compound	system	theory	remark	isotropic hyperfine constant a(²⁵Mg) [MHz]	anisotropic ²⁵Mg hyperfine coupling constant b (A∥ = a + 2b) [MHz]
periclase (magnesia)	complex formed by substitutional nitrogen on the oxygen site and a vacant magnesium site, charge -1, spin 1, about C2v symmetry, nucleus: Mg with 5 O at 2.01 to 2.09 Å and 1 N at 2.24 Å, 2.24 Å from the atom with the most spin	hybrid DFT (HSE06)	the isotropic part lacks core polarization	-0.46	-0.92